Computed values

| formula | symmetry | system | method | remark | result |
|---|---|---|---|---|---|
| the gas-phase reaction NiCl2(thf) → NiCl2 + THF | - | thf: tetrahydrofuran | PBE0-D3(BJ) | - | Ni-O bond distance to the departing ligand in the reactant complex 1.989 Å; cumulative Wiberg-Mayer bond order of the leaving ligand to the remaining fragment 0.23; relaxed stretching force constant of the bond being broken 123 N/m; atoms-in-molecules (AIM) charge on the leaving ligand in the reactant 0.09 e; ΔE_elec for dissociation into unrelaxed fragments 118 kJ mol⁻¹ |
| Sb-doped Si (Fd-3m, 3.12 at.% substitutional Sb, 1.5×10²¹ cm⁻³) | - | non-SOC calculation, ordered array of neutral impurities, host at its undoped r2SCAN lattice constants | r2SCAN meta-GGA | not checked against measurements | change in VBM energy due to doping, with the host atom cores as reference -0.080 eV; valence-band-edge spectral weight after doping 99 %; Sb contribution to the valence band maximum 6.4 %; doping-induced conduction band edge shift (aligned at the host cores) -0.113 eV; band-unfolding weight of the CBM state 96 %; fraction of the conduction band edge state on antimony 9.0 % |
| amorphous Ga2O3 | - | O atom (bonded to 2 Ga at 1.77 to 1.80 Å), quenched structure 4, no defects | r2SCAN meta-GGA | such values missed their lab check; a learned potential made the glass | NQCC C_Q for ¹⁷O -4.34 MHz; electric-field-gradient (EFG) asymmetry η 0.86 |
| Pca2_1 HfO2:(Y,Ti) with 6.25% Y and 3.12% Ti on the cation sublattice and 1.56% charge-compensating V_O on the O sublattice | - | zero stress, one Hf29Y2TiO63 special quasirandom structure (SQS) | GGA-PBEsol | - | average clamped static dielectric constant 23.4; static k value along the long a-axis at fixed strain 20.3; static dielectric constant along b at fixed strain 24.8; static dielectric tensor component ε_33 at fixed strain, with 3 along the polar axis c 25.2 |
| InGaZnO4 | P2/m | Zn_Ga-N_O, Ga and Zn ordered in rows, charge +3, spin 1/2, on the O site with 1 Ga and 3 In at a mean 2.15 Å, about C1 symmetry, nucleus: In with 5 O at 2.05 to 2.27 Å and 1 N at 2.28 Å, 2.28 Å from the atom with the most spin | PBEsol on HSE06 geometries | - | ¹¹⁵In nuclear quadrupole coupling constant 133 MHz; atomic spin population (Voronoi partitioning) 0.013 electrons |
| nitrogen substituting for oxygen in amorphous indium gallium zinc oxide (In:Ga:Zn = 3:1:2) | - | site: O, original coordination: 3 In (2.03, 2.05, 2.08 Å), Fermi level: CBM, reference states: ½N2 and ½O2 | HSE06 hybrid DFT | a learned potential made the glass; not checked against measurements, and a related check on crystals missed; a single hole may be bound too weakly; one site in one model | E_form, charge state 0 4.68 eV |
| amorphous In-Ga-Zn oxide (In:Ga:Zn = 4:1:1) | - | O atom (bonded to 2 In, 1 Ga and 1 Zn at 2.00 to 2.24 Å), defect-free, quenched sample 2 | LAK on r2SCAN geometries | such values missed their lab check; a learned potential made the glass | NQCC C_Q for ¹⁷O -1.81 MHz |
| CNH on Si-terminated tetragonal WSi2(112) | - | - | RPBE//rev-vdW-DF2 | the same calculation in rev-vdW-DF2 missed its lab check; the surface itself rearranges | E_form (ref. CH4(g), NH3(g), H2(g)) 2.66 eV |
| low quartz (SiO2) | - | Va_O-Sn_Si, net magnetization 0 μB (q = 0), 1 μB (q = -1) | DD-r2SCAN + one-dimensional multiphonon theory with HSE06 coupling | from an extrapolated curve; such values missed their lab check badly, and real capture can be far faster | direct multiphonon-emission cross section for conduction-band electron capture at 300 K, q = 0 6.9e-15 cm² |
| YCuSb2 | P4/nmm | r2SCAN structure | r2SCAN meta-GGA | - | resistivity–mean free path product for transport along a, constant-λ approximation 14.3 ×10⁻¹⁶ Ω m²; ρ₀λ product along c (constant mean free path approximation) 56.2 ×10⁻¹⁶ Ω m²; resistivity scaling figure of merit ρλ (constant-λ approximation, from orientation-averaged σ) 19.0 ×10⁻¹⁶ Ω m² |
| Al(C2H5)3F on the mixed aluminum/iridium-terminated IrAl (110) surface | - | - | optB88-vdW//rev-vdW-DF2 | the same calculation in rev-vdW-DF2 missed its lab check; a bond is so stretched that an adsorbate may be little more than its pieces | ΔE_form (ref. Al(s), CH4(g), HF(g), H2(g)) 0.86 eV |
| CH3N(CH2)CH2* + O* → CH3N(CH)CH2* + OH* on Mo(110) | - | - | optB88-vdW//rev-vdW-DF2 | the same calculation in rev-vdW-DF2 missed its lab check | transition-state energy relative to the separately adsorbed reactants 1.40 eV |